[PBE, intrinsic part, bands filled at 300 K] trigonal FeCo3AlSi (P3m1), axis: c: anomalous Hall conductivity (AHC) = 105 S/cm, anomalous Nernst conductivity (ANC) = 0.10 A/(m K)